formula; symmetry; functional; shear modulus [GPa]; Young's modulus [GPa]
Ti3P2Se; P63/mmc; r²SCAN; 73; 180